First-principles data

[HSE06, as a correction to r2SCAN] GaAlO3 (space group R32), (0001) surface (remark: from the mean of two faces 0.3 eV apart): electron affinity (EA) from the HSE06 hybrid functional = 1.45 eV, HSE06 ionization potential = 7.51 eV
[HSE06, as a correction to r2SCAN] Sc2TiO5 (space group Cmc21), (110) surface: electron affinity (EA) from the HSE06 hybrid functional = 2.41 eV, HSE06 ionization potential = 7.40 eV
[HSE06, as a correction to r2SCAN] LiBa2Mg2Al5N8 (space group P-1), (01-1) surface (remark: about 1.1 eV more on a face of like energy): electron affinity (EA) from the HSE06 hybrid functional = -0.52 eV, HSE06 E_vac − E_VBM at the most stable surface = 2.78 eV
[HSE06, as a correction to r2SCAN] La2MoO6(101) slab (space group I-42m, #121) (remark: about 0.5 eV more on a face of like energy): electron affinity (EA) from the HSE06 hybrid functional = 1.53 eV, HSE06 ionization potential = 6.71 eV
[HSE06, as a correction to r2SCAN] BaBi6O4(PO4)4(001) slab (space group P-1, #2): electron affinity (EA) from the HSE06 hybrid functional = 1.84 eV, HSE06 ionization potential = 6.72 eV
[HSE06, as a correction to r2SCAN] gadolinium tantalate(100) slab (space group P2_1/c, #14) (remark: about 1.4 eV more on a face of like energy): electron affinity (EA) from the HSE06 hybrid functional = 1.32 eV, HSE06 ionization potential = 6.60 eV
[HSE06, as a correction to r2SCAN+rVV10] TlBa2AlS4(011) slab (space group Pnma, #62): electron affinity (EA) from the HSE06 hybrid functional = 2.14 eV
[HSE06, as a correction to r2SCAN] PrO(NO3) (space group P-62c, #190), (10-10) surface plane (remark: 4f levels left out): electron affinity (EA) from the HSE06 hybrid functional = 2.66 eV